compound; symmetry; system; method; remark; result; measured
HfPt2Cu; I4/mmm; -; r2SCAN; -; "density 16.99 g/cm³; mean distance to the nearest neighbour 2.781 Å; lattice constant a 3.998 Å; lattice constant c 7.733 Å; mean distance from the Hf site to its 12 nearest neighbours 2.796 Å"; -
As3P; P-3m1; -; HSE06+D3(BJ); -; formation energy 0.08 eV/atom; -
cubic Br6 S1 Tl2; Fm-3m, no. 225; -; PBEsol; -; "Poisson's ratio (Hill average) 0.303; longitudinal speed of sound in a polycrystal 2.386 km/s; transverse speed of sound in a polycrystal 1.268 km/s; elastic Debye temperature 138.3 K"; -
rhombohedral Cd1 N2 Zr1; R-3m, no. 166; -; LDA; -; volume 12.4 Å³/atom; -
hexagonal B2 Co3 Sc1; P6/mmm, no. 191; [11-20] axis strained uniaxially by +2%; PBEsol; -; "density of states within about 0.2 eV of the Fermi level 0.510 states/eV per atom; energy relative to the unstrained cell 4.131 meV/atom; uniaxial stress, positive in tension 6.184 GPa"; -
RbAgNa2SeS; Imm2; on the lattice of RbKNa2SeS; r2SCAN; -; "mean distance to the nearest neighbour 2.760 Å; mean distance from the Ag site to its 9 nearest neighbours 3.587 Å"; -
orthorhombic Ga5 Hf1; Cmmm, no. 65; -; HSE06; -; formation energy -0.17 eV/atom; -
tetragonal Pb1 Sb4 Sn1 Zn2; I-4, no. 82; 6 GPa; r2SCAN; -; density of states within about 0.2 eV of the Fermi level 0.039 states/eV per atom; -
cubic In1 Mg1 Pt2; Fm-3m, no. 225; -; HSE06; -; "density of states within about 0.2 eV of the Fermi level 0.316 states/eV per atom; mean Fermi velocity 11.18 10⁵ m/s"; -
tetragonal Cd1 Fr2 H4; I4/mmm, no. 139; -; r2SCAN; -; "density 6.215 g/cm³; mean distance to the nearest neighbour 2.350 Å; lattice constant a 4.465 Å; lattice constant c 15.08 Å; mean distance from the Cd site to its 6 nearest neighbours 2.128 Å"; -
zinc-blende InP; F-43m, no. 216; under biaxial strain of +2% in the (110) plane, other dimensions fixed; r2SCAN0; -; calculated band gap 2.11 eV; unstrained InP (zinc blende, F-43m): band gap = 1.34 eV (300 K)
rhombohedral Ir1 Na1 Te2; R3m, no. 160; -; mBJ; -; mean electron effective mass 0.31 m_e; -
tetragonal B1 P1 Si2; I-42d, no. 122; +2.4% strain along [100], no Poisson relaxation; PBEsol; -; "energy relative to the unstrained cell 5.620 meV/atom; uniaxial stress, positive in tension 5.215 GPa"; -
SrCaIr2Fe2Si4; C222; -; PET-OMat-S (machine-learned potential); -; volume 16.9 Å³/atom; -
Sn2PtSe3S3; P1; -; r2SCAN+rVV10; -; mean distance from S to its 3 nearest neighbours 2.519 Å; -
rhombohedral O6 Pb1 Sn2 Sr1; R3, no. 146; -; HSE06; -; calculated band gap 3.66 eV; -
LaSiGe; P6/mmm; -; MACE-MPA-0 (machine-learned potential); -; lowest optical phonon at the zone centre (negative if imaginary) 33.78 cm⁻¹; -
tetragonal As2 Cd1; P4_32_12, no. 96; -; HSE06; -; volume 27.6 Å³/atom; -
Ca2NiPtGa; Imm2; -; PBEsol; -; elastic Debye temperature 276.9 K; -
hexagonal B8 Cr3 V1; P6/mmm, no. 191; -; HSE06; -; "density of states within about 0.4 eV of the Fermi level 0.198 states/eV per atom; spin polarisation near the Fermi level 15.22 %; largest spin moment on one atom 2.421 μB; energy of mixing from VB2 and CrB2 in the P6/mmm structure 2.118 meV/atom"; -
MgAgAs-type TiPtGe; -; [001] axis strained uniaxially by -1%; WC; -; lowest optical phonon at the zone centre (negative if imaginary) 194.2 cm⁻¹; -
rhombohedral Ge4 Pb1 S1 Se4; R3m, no. 160; -; B3LYP; doubtful; calculated smallest direct gap 0.811 eV; -
rhombohedral As1 I1 Sr2; R-3m, no. 166; -; AFQMC; -; cohesive energy 3.577 eV/atom; -
orthorhombic Co1 Mg4 Ni1 Sc4; Cmmm, no. 65; -; PBEsol; -; net magnetic moment 0.02 μB/atom; -